Simulation summary

r²SCAN run on an extra Ru atom in amorphous GeO2, charge 0, mean over cells (remark: a learned potential made the glass) finished: q_Bader(Ru) at the starting point of migration = 0.90 e, total magnetization at the starting point of the migration path = 2 Bohr magnetons, nearest-neighbour distance of Ru in the initial state of migration = 1.88 angstrom, lattice strain energy of the amorphous network before the migration jump = 7.79 eV